{"compound": "HgAs₂", "space_group": "#12", "method": "rev-vdW-DF2", "ΔHf [eV per atom]": 0.04}